Calculated properties

| Crystal | Case | Theory | d_min(N_molecule–Mo_surface) [Å] | Shortest Mo–Mo distance between the molecule and the surface [Å] | Precursor Mo height relative to the top of the undisturbed layer (highest heavy atom) [Å] | Adsorbate net charge from Bader analysis [e] |
|---|---|---|---|---|---|---|
| bare Mo(110) | bis(tert-butylimido)bis(dimethylamido)molybdenum adsorbed on a full inhibitor layer of (dimethylamino)trimethylsilane (bound by SiMe3(NMe2) → SiC5H14N* + ½ H2; 2.0 per nm²), less one molecule per cell,, 1.54 nm² cell | r2SCAN+rVV10 | 2.17 | 2.78 | -2.3 | -1.13 |